First-principles data

## Ga3PSb2 in P3m1
OFR2 results
cell volume per atom: 25.4 Å³/atom

## rhombohedral InGa3Ge4O14 in R-3m
PBEsol results
cell volume per atom: 9.9 Å³/atom